{"formula": "orthorhombic CuPdS2 (copper palladium sulfide)", "sg": "#53", "xc": "DFT (r2SCAN)", "shear modulus [GPa]": 15, "elastic modulus (E) [GPa]": 42}
{"formula": "orthorhombic Tl2Pd3S4 (thallium palladium sulfide)", "sg": "#69", "xc": "HSE06 with spin-orbit coupling", "calculated bandgap energy [eV]": 1.12}
{"formula": "tetragonal LaSnO (lanthanum tin oxide)", "sg": "#129", "case": "(102) slab", "xc": "DFT (r2SCAN)", "r2SCAN energy change on adsorption of H2 without dissociation [eV]": -0.09}
{"formula": "DyCu4Al", "sg": "P-6m2", "xc": "r2SCAN, harmonic", "lowest zone-centre optical mode frequency calculated with r2SCAN (negative if imaginary) [1/cm]": -27, "highest q = 0 phonon frequency from the analytic part of the r2SCAN dynamical matrix [1/cm]": 344, "lowest cell-doubling phonon frequency (r2SCAN, negative if imaginary) [1/cm]": 32, "frequency of the most unstable phonon mode from r2SCAN (negative, or 0 if all modes are stable) [1/cm]": -27, "highest r2SCAN phonon frequency [1/cm]": 344}
{"formula": "monoclinic FeGe2O6Zn", "sg": "#15", "xc": "hybrid DFT (HSE06)", "E_f [eV per atom]": -1.66}
{"formula": "triclinic PdHg8As15 (palladium mercury arsenide)", "sg": "#1", "xc": "r2SCAN+rVV10", "net magnetization [Bohr magnetons per atom]": 0.00}
{"formula": "BiRu2O6", "sg": "P-31m", "case": "(0001) surface", "xc": "DFT (r2SCAN)", "remark": "may be polar", "surface energy [J/m^2]": 0.89}
{"formula": "monoclinic GeLiSbSe3", "sg": "#14", "xc": "r2SCAN+rVV10", "shear modulus [GPa]": 22, "elastic modulus (E) [GPa]": 51}
{"formula": "monoclinic Cu2HgSe2SiTe2", "sg": "#5", "xc": "DFT (r2SCAN)", "V/N [A^3/atom]": 25.2}
{"formula": "triclinic Sc7ZrW12O48 (scandium zirconium tungsten oxide)", "sg": "#1", "xc": "DFT (r2SCAN)", "compression modulus [GPa]": 38}
{"formula": "Cs2Au2SnS4", "sg": "Fddd", "case": "start: HSE06", "xc": "G₀W₀@HSE06", "minimum direct G0W0 band gap (HSE06 starting point) [eV]": 3.93, "minimum direct gap minus fundamental gap (G0W0 on HSE06) [eV]": 0.14}
{"formula": "Ge2VO6", "sg": "C2/c", "xc": "r2SCAN+U", "V/N [A^3/atom]": 12.6}